{"compound": "C10H15Cl", "space_group": "P-1", "method": "r2SCAN+rVV10", "elastic constant (C11) [GPa]": 25.7, "elastic constant (C12) [GPa]": 6.1, "elastic constant (C13) [GPa]": 3.5, "elastic constant (C22) [GPa]": 14.2, "elastic constant (C23) [GPa]": 10.3, "elastic constant (C33) [GPa]": 20.7}
{"compound": "CaLa2In", "space_group": "P4/mmm, tetragonal", "method": "r²SCAN", "volume [Å³ per atom]": 33.0}
{"compound": "Zr2BS", "space_group": "R-3m, rhombohedral", "method": "r²SCAN", "volume [Å³ per atom]": 16.5}
{"compound": "Y3AsTe2", "space_group": "Immm, orthorhombic", "method": "r2SCAN+rVV10", "computed band gap [eV]": 0.00}
{"compound": "Sc2FePt9", "space_group": "P4/mmm, tetragonal", "method": "r²SCAN", "bulk modulus [GPa]": 228}
{"compound": "LaMgNi2Zn2", "space_group": "P-3m1, trigonal", "method": "r²SCAN", "states at the Fermi level [per eV per atom]": 0.41}
{"compound": "C15H10ClNO", "space_group": "P-1, triclinic", "method": "r2SCAN+rVV10", "mean Bader charge (C) [e]": 0.05, "mean Bader charge (H) [e]": 0.08, "mean Bader charge (O) [e]": -0.79, "mean Bader charge (N) [e]": -0.58, "mean Bader charge (Cl) [e]": -0.26}
{"compound": "LiTiIrSi", "space_group": "F-43m, cubic", "method": "r²SCAN", "nearest neighbours (Li–Si) [Å]": 2.58, "nearest neighbours (Li–Ti) [Å]": 2.58, "nearest neighbours (Ti–Ir) [Å]": 2.58}
{"compound": "W2AlGe3", "space_group": "P4mm, tetragonal", "method": "r²SCAN", "elastic constant (C11) [GPa]": 300, "elastic constant (C12) [GPa]": 157, "elastic constant (C13) [GPa]": 101, "elastic constant (C33) [GPa]": 393, "elastic constant (C44) [GPa]": 177, "elastic constant (C66) [GPa]": 191}
{"compound": "Ni4Cu", "space_group": "I4/m", "method": "r²SCAN", "magnetisation [T]": 0.57, "spin polarisation at Fermi level [%]": -68}
{"compound": "CsW3Cl9", "space_group": "P-3, trigonal", "method": "r2SCAN+U+rVV10 shifted to the HSE06 gap", "refractive index at 589 nm (across c)": 2.53, "refractive index at 589 nm (along c)": 2.49}
{"compound": "Cs2TlSn2Br7", "space_group": "I4/mmm, tetragonal", "method": "r2SCAN+rVV10", "volume [Å³ per atom]": 39.6}
{"compound": "RbAg3Se2", "space_group": "C2/m, monoclinic", "method": "r²SCAN", "mean Bader charge (Rb) [e]": 0.81, "mean Bader charge (Ag) [e]": 0.24, "mean Bader charge (Se) [e]": -0.76}
{"compound": "Sr2PdCuAs2", "space_group": "P-6m2, hexagonal", "method": "r²SCAN", "volume [Å³ per atom]": 23.1}
{"compound": "CuTe2", "space_group": "Pnnm, orthorhombic", "method": "r2SCAN+rVV10", "colour CIELAB (L*)": 78, "colour CIELAB (a*)": -2, "colour CIELAB (b*)": 12, "colour CIELAB (C*)": 12}
{"compound": "Sr3ScP3", "space_group": "Pnma, orthorhombic", "method": "HSE", "computed band gap [eV]": 1.95}